Computed values

Compound, Symmetry, System, Theory, Remark, Substitution energy [eV]
W2O3I4, P-1, "Se substituting for I (site 3 of 3), 1 in 16", optPBE-vdW, doubtful: it includes the strain energy of another functional's geometry, 0.7